Simulation summary

MoSc2O6 in C2/c, monoclinic / r²SCAN / formation energy -3.09 eV atom⁻¹
Au2Si3Bi in P1, triclinic / r²SCAN / formation energy 0.05 eV atom⁻¹
ZrHfNi2S6 in R3m, rhombohedral / r2SCAN+rVV10 / volume 19.9 Å3/atom
NbAuMnS4 in I222, orthorhombic / r2SCAN+rVV10 / magnetic moment per atom 0.00 μ_B/atom
(101) W2PdMgO8 surface in P4_2/mmc, tetragonal / r²SCAN / γ_surf 0.50 J/m2
NiHfB2O6 in R-3, rhombohedral / r2SCAN+U / G-modulus 88 GPa / Young's modulus E 225 GPa
Bi2Au3Cs3 in R-3m, rhombohedral / HSEsol / calculated Eg (direct) 1.69 eV / calculated E_gap with SO coupling 1.29 eV / mass per unit volume 7.91 g/cm³ / energy above the convex hull of competing phases -19 meV per atom
FeMnSi5 in P4/nmm, tetragonal / r²SCAN / volume 13.1 Å3/atom
NbN2 in P-3m1 / r²SCAN / volume 10.7 Å3/atom
CaVSiO5 in P21/c / HSE06 / calculated electronic band gap 2.79 eV
In4Ni2O9 in Cmcm, orthorhombic / r2SCAN+U / mass per unit volume 6.73 g/cm³ / energy above the convex hull of competing phases 123 meV per atom
NbBiSrO5 in Pnma, orthorhombic / r2SCAN+rVV10 / formation energy -2.65 eV atom⁻¹
Ni3Fe2Si3 in Cmcm, orthorhombic, double counting: fixed, bands: r2scan, kelvin: 600 / r2SCAN+DMFT at 600 K with a fixed double counting / spectral weight on magnetic ions normalised to the total at the poorer edge of the DMFT energy gap, assigned 0 if there is no gap or a broad band sets it 0.00 %
Mg4Ti3VN8 in P63/mmc / r²SCAN / mass per unit volume 4.35 g/cm³ / energy above the convex hull of competing phases 30 meV per atom / E_coh 5.44 eV atom⁻¹ / DOS at the Fermi level 0.02 per eV per atom
Rh2VSc in Fm-3m, cubic / r²SCAN / volume 15.3 Å3/atom
Sr2Ag2O3 in Pmmn / r²SCAN / volume 16.1 Å3/atom
TiTa2Co9 in P-3m1, double counting: fixed, bands: r2scan, kelvin: 600 / r2SCAN+DMFT at 600 K with a fixed double counting, paramagnetic / energy gap from paramagnetic DMFT 0.0 eV / DMFT mass enhancement 1.41 / largest long-lived local moment along one axis in paramagnetic DMFT 0.19 μ_B
Sc2CHF in P3m1, trigonal / r2SCAN+rVV10 / volume 11.4 Å3/atom
Al3MnTi4 in P4/mmm, tetragonal / r²SCAN / maximum magnetic moment on an individual atom 3.68 μ_B / spontaneous magnetization 0.01 T / absolute value of the spin polarization at EF 30 % / min(E_non-FM) − EFM 75 meV per magnetic atom
Sc2Mn2Se5 in Cm, monoclinic / r2SCAN+rVV10 / calculated Eg (direct) 0.88 eV
CoGaAl in Cmmm / r²SCAN / volume 14.2 Å3/atom
RuNaKO4 in Pna2_1, orthorhombic / r²SCAN (remark: the crystal is unstable) / O2 release energy 0.84 eV per molecule
IrInO in P-1, triclinic / r²SCAN / magnetic moment per atom 0.00 μ_B/atom
Fe4Mo3O14 in I-42m / r2SCAN+U / volume 11.1 Å3/atom